First-principles data

According to DFT (r2SCAN), tetragonal AgAuSiTe4Zn in I-4, #82 has a magnetization M of 0.00 Bohr magnetons per atom.

According to DFT (r2SCAN), hexagonal B2NZr2 in P-6m2, #187 has an average volume per atom of 11.0 Å^3/atom.

At the Boltzmann equation in r²SCAN level, orthorhombic C5F2La2N4Si7 in Cmc21, #36 (temperature: 300) shows an orientation-averaged phonon thermal conductivity at 300 K from r²SCAN Boltzmann transport calculations of 10.21 W/m-K, a r2SCAN average phonon linewidth-to-frequency ratio at 300 K of 0.8 % and a proportion of κL due to wave-like phonon tunnelling at 300 K (Boltzmann equation, r2SCAN) of 5.83 %.

According to DFT (r2SCAN), monoclinic O4SbSc in P2/c, #13 has an ε_elec from r2SCAN of 4.19.

At the DD-r²SCANH level, orthorhombic Al3Li2N12Na in Pmn21, #31 shows a bandgap difference (lowest direct − fundamental, DD-r2SCANH) of 0.23 eV.

According to DD-r²SCANH with spin-orbit coupling, trigonal ordered Ge0.5Si0.5C in P3m1, #156 has a bandgap difference (lowest direct − fundamental, DD-r2SCANH) of 1.68 eV.

At the r²SCAN, harmonic level, orthorhombic intermetallic Nb3W in Cmme, #67 shows a lowest zone-center optical phonon frequency from r2SCAN (imaginary modes shown as negative) of 36 cm⁻¹, a highest optical phonon frequency at the Gamma point calculated with r2SCAN without LO/TO splitting of 212 cm⁻¹, a softest cell-doubling zone-boundary phonon in r2SCAN (imaginary frequencies given as negative) of 13 cm⁻¹, a frequency of the leading phonon instability in r²SCAN (negative, 0 if no mode is unstable) of 0 cm⁻¹, a highest phonon frequency calculated with r2SCAN of 252 cm⁻¹ and an average phonon frequency ⟨ω⟩ calculated with r2SCAN of 159 cm⁻¹.

At the r²SCAN+DMFT at 600 K with U = 1 eV and J = 0.1 eV level, rhombohedral copper rhodium oxide Cu3Rh4O8 in R-3m, #166 (u: 1.0, j: 0.1, double counting: following, bands: r2scan, kelvin: 600) shows a resistivity change with the assumed scattering rate scaled by 0.1 of 83 %.

According to DFT (r2SCAN), Ta7O16(BO3) in Pm has a mass per unit volume of 7.19 g cm⁻³, a ΔE vs. competing phases of 52 meV/atom and a cohesion energy of 7.29 eV/atom.

According to DFT (r2SCAN), Mg3Zn(O2)4 in R-3 (temperature: 300) has a r2SCAN BTE lattice thermal conductivity along c at 300 K of 15.35 W/m-K and a r2SCAN isotope effect P = (κ_pure − κ_nat)/κ_nat on the lattice thermal conductivity at 300 K of 3.7 %.

According to r²SCAN+rVV10, Li2HgSiSe4 in I-42m has an E_f of -0.83 eV/atom.

At the Boltzmann transport with scattering in proportion to the density of states (r²SCAN's bands fitted to HSE06's, with spin-orbit coupling) level, Au2SbAsTe2 in P21/c (temperature: 600, bands: hse06, doping: 19) shows a Seebeck coefficient at 600 K and an electron concentration of 10¹⁹ cm⁻³ (scattering rate proportional to the DOS) of -297 μV/K and a S (p = 10¹⁹ cm⁻³, T = 600 K, 1/τ ∝ DOS) of 331 μV/K.

According to r²SCAN+rVV10, a (210)-oriented surface of cubic zinc telluride ZnTe2 in Pa-3, #205 has a specific surface energy of 0.38 J/m^2.

According to r²SCANh, monoclinic O5SiW in C2/c, #15 has a magnetization M of 0.00 Bohr magnetons per atom.

At the DFT (r2SCAN) level, hexagonal C6GeLa2Zn in P-6m2, #187 (spin-orbit: if heavy) shows a r2SCAN electron-phonon resistivity at 300 K in the lowest-resistivity direction, including any SOC correction of 18.79 uOhm cm, a maximum-to-minimum directional resistivity ratio from r2SCAN with any spin-orbit coupling correction of 2.64, an electrical resistivity due to phonon scattering at 77 K in the Ziman approximation, using r2SCAN with any correction for spin-orbit interaction of 4.38 uOhm cm, a temperature coefficient of the phonon-limited resistivity at 300 K (r2SCAN, with any spin-orbit correction) of 0.379 % per K, a Drude relaxation time at 300 K (r2SCAN, with any spin-orbit correction) of 17.1 fs and a plasma frequency ωp (r²SCAN, with any spin-orbit correction) of 3.48 eV.

At the r²SCAN+D4 level, orthorhombic NPS in P212121, #19 shows a magnetization M of 0.00 Bohr magnetons per atom.